Simulation summary

MgO6Pa2 [Immm]
functional: HSE06
calculated VBM–CBM gap: 4.48 eV

NaLiBeF4 [I-4]
functional: r2SCAN
formation enthalpy: -3.26 eV per atom

Cu2Te4TiZn [P31], temperature: 300
functional: r2SCAN
r2SCAN-BTE phonon thermal conductivity at room temperature, maximised over all directions: 4.37 W/mK
isotopically pure average lattice thermal conductivity at room temperature (r2SCAN, BTE): 4.42 W/mK
4-phonon to total scattering rate ratio for heat-carrying modes (phonon BTE, r2SCAN, 300 K): 11.0 %
Λ at κ_cum/κ_L = 0.5 (r2SCAN phonon BTE, 300 K): 92.3 nm
κ_lat along the a axis at room temperature from the phonon Boltzmann equation in r2SCAN: 4.37 W/mK
phonon thermal conductivity along b at room temperature from r²SCAN Boltzmann transport calculations: 4.37 W/mK

AlO3Sc [C2/m]
functional: r2SCAN
calculated VBM–CBM gap: 4.77 eV